First-principles data

formula, system, theory, remark, shortest pseudocubic lattice parameter [Å], middle pseudocubic lattice parameter [Å], maximum pseudocubic lattice parameter [Å]
antipolar orthorhombic (Pbca) ZrO2 co-doped with 6.25 cat.% Sc and 3.12 cat.% W, "stress-free, one quasi-random Zr29Sc2WO64 cell", r2SCAN+rVV10, not checked against measurements, 5.020, 5.075, 5.249
antipolar Pbca phase of ZrO2 with 6.25% cation-site La and 3.12% anion-site H substitution, "stress-free, one quasi-random Zr30La2O62H2 cell", LDA, not checked against measurements, 5.018, 5.067, 5.230